DFT results

amorphous indium gallium oxide with an atomic In:Ga ratio of 1:1, Ga atom (neighbours O at 1.86, 1.88 and 1.90 Å; nearest metal Ga at 3.11 Å; 1.95 Å from the defect) with the most spin in its sphere at an O vacancy (charge +1; the missing O was bonded to 3 Ga; nearest metals Ga at 1.8 Å, Ga at 2.0 Å, Ga at 2.5 Å, In at 3.4 Å and Ga at 3.9 Å) | LAK on r2SCAN geometries (remark: a learned potential made the glass; it may ionize in a larger cell; this form is never the stable one in HSE06) | s contribution to the local spin moment in the PAW sphere: 0.159 electrons | l = 1 projected spin population in the atom's PAW augmentation sphere: 0.107 electrons | d-projected spin population within the atomic PAW sphere: -0.002 electrons
I [Immm], r2SCAN-relaxed structure, a < b < c | DFT-HSE06 (remark: without dispersion, so weakly bound layers or chains may lie too far apart; the lattice has imaginary phonons at 295 K in one or more functionals) | (ρ₀λ)_a, constant mean free path: 7.71 ×10⁻¹⁶ Ω m² | ρλ along the b axis at constant λ: 21.2 ×10⁻¹⁶ Ω m² | ρ₀λ product along c (constant mean free path approximation): 3330 ×10⁻¹⁶ Ω m² | ρλ (constant λ, from direction-averaged σ): 16.9 ×10⁻¹⁶ Ω m²
monoclinic P21/c Hf$_{0.5}$Zr$_{0.5}$O$_{2}$ co-doped with Al (12.5%) and W (6.25%) on the cation sublattice, relaxed lattice parameters and positions (zero stress), one Hf$_{13}$Zr$_{13}$Al$_{4}$W$_{2}$O$_{64}$ SQS, no configurational averaging | DFT-HSE06 | mean strain-clamped static permittivity, electronic plus ionic: 20.4 | smallest principal value of ε$_{r}$^S (static): 15.5 | middle principal static relative permittivity at fixed strain: 20.1 | maximum principal static dielectric constant, strain-clamped: 25.4
clean c-TaN(100) with a distorted structure, surface Ta atom (bonded to 5 N, and to F of the adsorbate; 0.5 Å below the adsorbate-free surface's top heavy atom; one of 2 alike) beside reacted CF4 (split into CF2 (on Ta) and 2 × F (on Ta)), surface concentration Γ = 0.65 nm⁻² | r2SCAN+rVV10 (remark: the thin slab distorts; the surface is metastable, as it has a lower form; other products may be lower) | smallest bonded Ta–N distance: 2.19 Å | d$_{max}$(Ta–N): 2.34 Å | distance from surface Ta to the bonded F atom of the adsorbate: 1.91 Å
gas-phase dissociative ionization e⁻ + InMeBr2 → InMeBr + Br⁺ + 2 e⁻ | ωB97M-V//ωB97X-D3(BJ) (remark: not checked against measurements) | reaction threshold energy from thermochemistry at 0 K: 15.09 eV
gaseous Ta(NH2)3, name: triamidotantalum | ωB97M-V//ωB97X-D3(BJ) (remark: not checked against measurements; more diffuse functions might bind the anion more; the ion is at best metastable) | AEA: -0.11 eV
gaseous Si(CF3)Cl3, name: trichloro(trifluoromethyl)silane | ωB97M-V//ωB97X-D3(BJ) (remark: not checked against measurements) | vertical IP: 12.01 eV | adiabatic ionization energy (AIE): 10.84 eV | vertical detachment energy of the anion: 2.90 eV
ferroelectric o-phase (Pca21) Hf$_{0.5}$Zr$_{0.5}$O$_{2}$ (111) layer between two grounded Ru (0001) contacts, 6 cation planes thick, ordered alloy, hcp Ru strained to fit the film, abrupt single-domain model, polarization counted from cubic fluorite, with 1 O removed for each outermost cation at its top interface, polarized toward the top interface, at the interface that the polarization points away from | r2SCAN+rVV10 (remark: not checked against measurements) | number of contacts per unit area between film Hf and electrode Ru atoms: 15.5 per nm² | shortest Hf(film)–Ru(electrode) distance: 2.99 Å | average Hf(film)–Ru(electrode) bond length: 3.42 Å
single Mn atom on suspended single-layer 1T-PtSe$_{2}$ with one V_Se in the top face, at the transition state for crossing the sheet | r2SCAN+rVV10 (remark: the spin state depends on the k-mesh; the top is a crossing of two electronic states) | Hirshfeld spin population of Mn, N↑ − N↓: 4.05 Bohr magnetons | net magnetic moment (spin): 5 Bohr magnetons
amorphous InGaZnO4, O atom (bonded to 1 In, 2 Ga and 1 Zn at 1.87 to 2.17 Å), defect-free, quenched sample 4 | r2SCAN with semicore states (remark: such values missed their lab check; a learned potential made the glass) | ¹⁷O C_Q: 3.51 MHz
Cl atom transfer from adsorbed SiCl2CH3 to the Si-terminated TaSi2(10-12) surface, leaving SiClCH3* | r2SCAN+rVV10//rev-vdW-DF2 (remark: not checked against measurements) | ΔE of reaction with adsorbates at infinite separation: -0.41 eV
amorphous Si3N4 with 4.3 NH2 and 4.3 NH per nm², full inhibitor layer of hexafluoroacetylacetone (enol) (bound by Hhfac + NH2* → C5HO2F6* + NH3), 1.16 nm² cell, 1.7 molecules per nm² | r2SCAN+rVV10 (remark: one patch of a glass that a learned potential made; the slab has a lower form) | mean O-Si bond length to the surface: 1.70 Å | Bader charge of the largest adsorbed moiety of a molecule, averaged over the molecules: -0.93 e | shift in the slab cell's dipole moment on inhibitor coverage, relative to the uninhibited surface (positive end towards vacuum counted as positive): -0.51 e Å